{"formula": "Si₀.₅Ge₀.₅(100)(2×1) with one Cl per dimer atom", "case": "etch step (*Si)2SiCl2 + Cl(g) → (*Si)SiCl3 + *Si• (Cl• breaking the Si-Si back bond; once the site has reacted with 1 Cl2), initial Si coordination: Cl at 2.04, Cl at 2.06, Si at 2.33, Si at 2.34 Å, lateral cell area 1.22 nm²", "xc": "HSE06-D3(BJ)//r2SCAN+rVV10", "remark": "not checked against measurements; includes the strain of a crowded layer; one random arrangement of the alloy; the path was followed in a higher electronic state; without the halogen atom's spin-orbit coupling", "ΔE_rxn (separated reactants → product) [eV]": -2.21}